## PbZrO3 (Pbam), scandium-on-zirconium substitution
DD-RSH-CAM results
remark: this charge state isn't settled
r_min(Sc–O), charge state q = +3: 2.03 Å
displacement of Sc from the lattice site in charge state +3: 0.07 Å
r_min(Sc–O), charge state q = -1: 2.02 Å
displacement of Sc from the lattice site in charge state -1: 0.03 Å

## argutite (GeO2), scandium-on-germanium substitution
DD-RSH-CAM results
r_min(Sc–O), charge state q = +1: 1.94 Å
displacement of Sc from the lattice site in charge state +1: 0.26 Å
r_min(Sc–O), charge state q = 0: 1.95 Å
displacement of Sc from the lattice site in charge state 0: 0.14 Å
r_min(Sc–O), charge state q = -1: 2.03 Å
displacement of Sc from the lattice site in charge state -1: 0.00 Å

## tetragonal BaTiO3 (P4mm), scandium-on-titanium substitution
DD-RSH-CAM results
remark: the perfect host is probably unstable at 0 K; this charge state isn't settled
r_min(Sc–O), charge state q = +1: 2.01 Å
displacement of Sc from the lattice site in charge state +1: 0.08 Å
r_min(Sc–O), charge state q = 0: 2.05 Å
displacement of Sc from the lattice site in charge state 0: 0.06 Å
r_min(Sc–O), charge state q = -1: 2.04 Å
displacement of Sc from the lattice site in charge state -1: 0.07 Å